## potassium lithium palladium fluoride KLiPdF6 (P312, #149)
DFT (r2SCAN) results
unsigned quadrupole coupling constant (QCC) of Li: 0.0064 MHz
frequency of the uppermost Li NQR line: 0.0032 MHz
main component V_zz of the EFG tensor at F: 21.2 ×10²¹ V/m²
electric field gradient asymmetry η at the fluorine nucleus: 0.13